Calculated properties

ZnCd2Te2Se [Cmc21, orthorhombic], F_Se center | the study of a defect in HSE06 (with r2SCAN's lattice and size correction) | defect's donor level by HSE06, below the conduction-band bottom 0.17 eV | defect's acceptor level by HSE06, above the valence-band top 1.53 eV | defect's deepest level by HSE06, from the nearer band edge 0.17 eV
norsethite BaMgC2O6 [R-3c, rhombohedral] | r2SCAN meta-GGA | density 3.83 g/cm³ | energy above competing phases 1 meV/atom | cohesive energy 5.93 eV/atom [experimental value: BaMgC2O6 (norsethite, R32): density = 3.838 g/cm³ (powder, X-ray density)]
BeFe2Si(100) surface [I4/mmm, tetragonal] | r2SCAN meta-GGA | work function 4.78 eV
Ca4ZnO5 [I4] | DD-RSH-CAM with spin-orbit coupling | theoretical excess of the least direct gap over the band gap by DD-RSH-CAM 0.01 eV
Y3Ge6N11 [P4bm, tetragonal] | r2SCAN+rVV10 | density 5.37 g/cm³ | energy above competing phases 38 meV/atom | cohesive energy 5.24 eV/atom
Zr2Sc3Sb3 [P63/mcm, hexagonal] | r2SCAN+rVV10 | theoretical band gap 0.00 eV
RuInSr2O6(11-2) surface [P21/c, monoclinic] | r2SCAN meta-GGA | surface energy 1.45 J/m²
Zn24Hg7CaSe32 [Cm, monoclinic] | HSEsol | formation energy -0.77 eV per atom